First-principles data

AgLaO₂ (space group P6₃/mmc, no. 194) by WC -> theoretical energy band gap 1.17 eV
InAl3Sb2As2 (space group Cm) by r2SCANh -> theoretical energy band gap 0.80 eV